Computed values

Within r²SCAN ΔSCF on r²SCAN+rVV10 geometries, a surface Al atom (bonded to 6 Ru and 3 Al, and to N, C and Co of the adsorbate; 0.2 Å below the adsorbate-free surface's top heavy atom) beside intact adsorbed Co(CO)3(NO) on clean RuAl(110) (coverage 1.00 × 10¹⁴ cm⁻²) (remark: its lab check passed, but had no case like this; at best metastable, as a reacted form is lower) is found to have an Al 2p3/2 BE shift from the substrate signal of 0.79 eV, an initial-state Al 2p3/2 chemical shift referenced to the substrate signal of 0.79 eV and a final-state (screening) contribution to the Al 2p3/2 binding energy shift from the substrate line of 0.00 eV.